Simulation summary

Al1 Co6 Mg3 Si2 [Immm, #71]; r2SCAN; mean distance from Al to its 8 nearest neighbours 2.504 Å
(010) Co1 Te1 Y3 surface [P21/m, #11], film thickness 3.9 Å; PBEsol; computed band gap 0.0 eV